DFT results

crystal	space group	system	functional	remark	result
ScIn4AlN6	C2	V_N^× center (next to 3 In and 1 Sc), 36 atoms per supercell	HSE06	-	calculated widest band gap in the vicinity of the Fermi level 1.376 eV; calculated gap between the highest occupied and lowest unoccupied levels 0.401 eV; net magnetic moment of the simulation cell (spin only) 1 μB; maximum spin magnetic moment on a single atom 0.084 μB
Ti2Ir6B	Fm-3m	-	r²SCAN	-	unit-cell edge length a 7.898 Å
ZnInAl10	C2/m	-	MS0	-	N(E) within ~0.4 eV of EF 0.342 states/eV per atom
ScPt12Sn3	P4/mmm	neutral Pt vacancy (site 1 of 5), 32-atom cell	GGA-PBEsol	-	N(E) within ~0.4 eV of EF 0.438 states/eV per atom
IrRhAl4	-	(010)-cut slab, approximately 7 Å thick, indexed in the ordered unit cell, with Co on the outermost Al sites	LDA	-	net magnetic moment μ 0.6 Bohr magnetons per atom
CsAsH (010) surface	C2/m	11.3 Å thick	HSE06	-	CBM depth below vacuum 1.5 eV
Sc2FeAl4Si2	I4/mmm	-	LDA	-	N(E) within ~0.4 eV of EF 0.435 states/eV per atom
SrMg9Y2	R-3m	V_Y^× center, 48-atom supercell, elemental reference states	HSE06	doubtful: it includes the strain energy of another functional's geometry	energy of formation 2.1 eV